[r2SCAN on HSE06 geometries] α-Al2O3 (space group R-3c), Ga on Al's site next to interstitial Cu, charge +3, spin 1, about C1 symmetry, nucleus: O with 4 Al at 1.91 to 2.12 Å and 1 Cu at 1.92 Å, 1.92 Å from the atom with the most spin, the lower in isotropic coupling's size of 2 such: oxygen-17 quadrupole coupling constant (QCC) = -3.32 MHz, spin-up minus spin-down electron count in the atom's Voronoi cell = 0.157 electrons
[r2SCAN on HSE06 geometries] ordered Hf0.5Zr0.5O2 (space group Pc), complex of F substituting for O and Ta substituting for Hf (FO–TaHf), polar orthorhombic phase, Hf and Zr in alternate (001) planes, charge -1, spin 1/2, on the O site with 2 Hf and 2 Zr at a mean 2.19 Å, about C1 symmetry, nucleus: O with 1 Ta at 2.09 Å, 2 Zr at 2.09 to 2.10 Å and 1 Hf at 2.48 Å, 2.09 Å from the atom with the most spin (remark: this charge is never the stable one): oxygen-17 quadrupole coupling constant (QCC) = -1.84 MHz, spin-up minus spin-down electron count in the atom's Voronoi cell = 0.058 electrons
[PBEsol on HSE06 geometries] monoclinic HfO2 (space group P21/c), S on O's site next to a vacancy of O, charge -1, spin 1/2, on the O site with 3 Hf at a mean 2.08 Å and the O site with 3 Hf at a mean 2.08 Å, about C1 symmetry, nucleus: O with 4 Hf at 2.14 to 2.26 Å, 2.14 Å from the atom with the most spin (remark: this charge is never the stable one; the sign means little, as η is near 1): oxygen-17 quadrupole coupling constant (QCC) = 0.23 MHz